Calculated properties

Formula, Symmetry, Functional, Result
Cs3InO3, C2/m, r2SCAN+rVV10, effective mass mn* for electrons 8° away from [101] 0.38 m0; electron effective mass along the b axis 0.41 m0; effective mass mn* for electrons 4° away from [10−1] 0.57 m0
intermetallic Y5Ru, "P4/mmm, #123", r2SCAN, density of states at the Fermi energy 0.78 per eV per atom
copper diphosphide, "P21/c, #14", r2SCAN + SOC, valence-band spin splitting 0.00 meV; valence-band spin-splitting constant 0.00 eV Å; spin splitting of the conduction band 0.00 meV; CB spin-splitting coefficient α 0.00 eV Å
rhodium gallium sulfide Rh3Ga2S2, "R-3m, #166", r2SCAN, closest Rh–S contact distance 2.27 angstrom; closest Ga–S contact distance 2.62 angstrom; closest Rh–Ga contact distance 2.65 angstrom
intermetallic Pt14CuIn, "Amm2, #38", r2SCAN, D(EF) with spin-orbit interaction 1.21 per eV per atom
cesium lithium titanium bromide CsLiTiBr6, "P312, #149", r2SCAN+rVV10, closest Ti–Br contact distance 2.51 angstrom; closest Li–Br contact distance 2.68 angstrom; closest Cs–Br contact distance 3.56 angstrom
ZrGeTeSe3, "Cmc21, #36", r2SCAN+rVV10, average volume per atom 25.8 Å³/atom
titanium niobium aluminum carbide TiNbAlC, "P-6m2, #187", r2SCAN, closest Ti–C contact distance 2.10 angstrom; closest Nb–C contact distance 2.19 angstrom; closest Nb–Al contact distance 2.87 angstrom; closest Ti–Al contact distance 2.87 angstrom